BaAgSi in P6_3/mmc, no. 194 by DFT-PBEsol → mean atomic volume 26.9 Å^3/atom
SnSi2 in I4_1/amd, no. 141, -2.25% biaxial strain in the (001) plane, other dimensions held by DFT-PBEsol → energy relative to the unstrained structure 13.22 meV atom⁻¹, average in-plane stress (tensile positive) -4.042 GPa
HfZn3Ga3 in R-3m, no. 166 by DFT-PBEsol (remark: without LO-TO splitting) → maximum zone-center phonon frequency (no LO-TO splitting) 240 cm⁻¹
Sr6AlFeO2 in Fm-3m, no. 225 by N12 (remark: doubtful: the cell and its end members may not have kept one structure) → formation energy referenced to the Pm-3m phases of Sr3AlO and Sr3FeO 0.319 meV atom⁻¹
SrTiPt2Ga in I-4m2, no. 119, -0.5% biaxial strain in the (001) plane by DFT-PBEsol → electronic DOS in a window of about ±0.2 eV centered on the Fermi energy 0.983 states/eV per atom, energy relative to the unstrained structure 0.305 meV atom⁻¹, average in-plane stress (tensile positive) -0.623 GPa
HP-bismuth trioxide in P31c, no. 159, +1.6% biaxial strain in the (0001) plane by DFT-PBEsol → theoretical energy gap 1.55 eV [observed: unstrained Bi2O3 (α): band gap = 2.85 eV (indirect)]
InAl2NP2 in I-4m2, no. 119 by DFT-r2SCAN (remark: without LO-TO splitting) → maximum zone-center phonon frequency (no LO-TO splitting) 496 cm⁻¹
Ag2TeF6 in P-31m, no. 162 by DFT-HSE06 → theoretical direct gap Eg,dir 3.978 eV
Li2SrPbAs2 in P-3m1, no. 164 by DFT-r2SCAN → energy at which optical absorption first reaches 10 per micrometre 1.478 eV, reflectance at 589 nm 54.56 %, refractive index n (λ = 589 nm) 4.960, absorption index k at 589 nm 2.853, refractive index n (λ = 193 nm) 1.327, absorption index k at 193 nm 1.712
HfTaNbC2 in Imm2, no. 44, +1% biaxial strain in the (001) plane by MACE-MPA-0 (machine-learned potential) (remark: without LO-TO splitting) → maximum zone-center phonon frequency (no LO-TO splitting) 634 cm⁻¹
NaLiBF5 in C2/c by PET-MAD-S 1.6 (machine-learned potential) → Debye characteristic temperature from elastic data 420.2 K
Zr2Ti2GeSi in P4mm, no. 99 by rSCAN → electronic DOS in a window of about ±0.2 eV centered on the Fermi energy 0.831 states/eV per atom